{"formula": "(0 1 0) HgZnS₂ surface", "sg": "#26", "case": "13.8 Å film", "xc": "HSE06 hybrid DFT", "calculated band-gap energy [eV]": 1.97}